transition state 3 of HF/H3O⁺ attack on the Zr-O bond of the ZrO2 model cluster Zr(OH)F2-OZr(OH)3 in water, 3 further explicit waters, etchant at 1 mol/L, its parts already together, a path on which the metal first binds the new group; at this point: Zr-O breaks by B3LYP-D4/C-PCM → Zr-O distance (bond to the leaving group) 2.998 Å, magnitude of the imaginary frequency 97 cm-1
gaseous W(CO)5(SMe2), name: pentacarbonyl(dimethyl sulfide)tungsten by ωB97M-V without VV10//ωB97X-D3(BJ) → dipole moment 5.53 D
AlSb (F-43m), Cl_{Sb} center, neutral, Cl relaxed off the site, like an interstitial beside a vacancy by PBEsol (partly with r²SCAN force constants) + T-matrix and Boltzmann transport (remark: the same calculation in r2SCAN missed its lab check; rough, as a distortion around the defect is nearly unstable) → threshold defect concentration (lowering the lattice thermal conductivity at 300 K by 10%) 2.5e+18 cm⁻³, threshold defect concentration (lowering the lattice thermal conductivity at 300 K by 50%) 3.5e+19 cm⁻³
BN (F-43m), Be on B's site next to O on N's site, charge 0, atom: O with 3 B at 1.60 Å and 1 Be at 1.70 Å, part of the defect by r2SCAN → Bader charge of O (ground state) -1.61 e
non-crystalline In-Zn oxide of metal composition In:Zn = 5:1, O atom (bonded to 3 In and 1 Zn; 3.93 Å from the defect) at interstitial H (charge -1; as a hydroxyl; nearest metals Zn at 2.5 Å, In at 2.6 Å, In at 2.9 Å, In at 2.9 Å and In at 3.0 Å) by LAK on r²SCAN geometries (remark: such values missed their lab check; a learned potential made the glass; it may ionize in a larger cell; metals trap two of the electrons, and in HSE06 such forms are almost never as stable as charge +1) → quadrupole coupling C_Q of ¹⁷O 2.55 MHz
inward diffusion of O at the Al/Ni-terminated NiAl(110) surface, the most weakly bound atom of an adsorbed layer of 5.7 O atoms/nm² (4 per cell), with the others left on the surface, from its most stable site on the surface to that up to 2.15 Å deep by BEEF-vdW on rescaled rev-vdW-DF2 geometries (remark: not checked against measurements; metastable, as a structure with another adatom moved lies lower; the saddle leads to a state with another adatom moved) → overall barrier (without zero-point energy) 1.88 eV
As2Se3 (C2/m), Bi_{As} center, on the 4i site with 3 Se neighbours at a mean 2.47 Å by DD-RSH-CAM (remark: this method missed its lab check) → only stable charge 0.00 e
reaction Pt(CH3)2(CO)2* → Pt(CH3)(CO)2* + CH3* on Si-terminated PtSi(011) (axes b < a < c) precovered with 17.7 Pt per nm², 1.58 nm² cell by harmonic transition-state theory on rev-vdW-DF2 (remark: this method missed its lab check on clean surfaces' barriers; may be too fast, as any rise to the separated fragments isn't counted) → log10 of the reaction probability per collision from the gas (300 °C) 0.0
AlN(10-10), with one F on each top Al and one H on each top N, surface F atom (bonded to B of the adsorbate; 1.1 Å above the adsorbate-free surface's top heavy atom) beside reacted BCl3 (split into BCl2F (with F from the slab, with no bond to the surface) and Cl (on Al)), coverage 1.08 per nm² by PBEsol ΔSCF on r²SCAN+rVV10 geometries (remark: its lab check passed, but had no case like this; other products may be lower) → core-level F 1s binding energy (from the vacuum level of the adsorbate-free surface, calibrated to one measured line) 693.23 eV
ScF3(100) at its fivefold site, reaction Sc* + 3 F* + NH3(g) → Sc vacancy + ScF2(NH2)(g) + HF(g) at a top Sc atom (originally bonded to 5 F), 1.62 nm² cell by RPBE//r²SCAN+rVV10 (remark: r2SCAN+rVV10 missed its lab check on which materials etch; includes a rearrangement of the surface; the vacancy's form may be peculiar to r2SCAN+rVV10) → overall reaction energy per atom removed 5.90 eV
non-crystalline In-Zn oxide of metal composition In:Zn = 2:1, O atom (bonded to 3 In and 1 Zn; 3.53 Å from the defect) at interstitial H (charge -1; as a hydroxyl; nearest metals Zn at 2.3 Å, Zn at 2.4 Å, Zn at 2.7 Å, In at 2.7 Å and In at 3.0 Å) by LAK on r²SCAN geometries (remark: such values missed their lab check; a learned potential made the glass; it may ionize in a larger cell; metals trap two of the electrons, and in HSE06 such forms are almost never as stable as charge +1) → quadrupole coupling C_Q of ¹⁷O 2.77 MHz
IrO2 (P42/mnm), Fe migration by the vacancy mechanism, on Ir's site, paired with a vacancy of Ir by r2SCAN → Bader charge of Fe (in the lowest state) 1.88 e, magnetic moment of Fe (in the lowest state) 3.95 μB, relaxation volume (in the lowest state) -4.2 Å³, shortest Fe-O distance (in the lowest state) 1.98 Å